Q: What does PBEsol give for the Na₂SrCoO₄(100) surface (#82) (film 11.4 angstroms in thickness)?
A: The conduction band minimum below the vacuum level is 4.77 eV.

Q: What does PBEsol give for the CaPSe₃(100) surface (#14) (film 11.3 angstroms in thickness)?
A: The conduction band minimum below the vacuum level is 3.48 eV.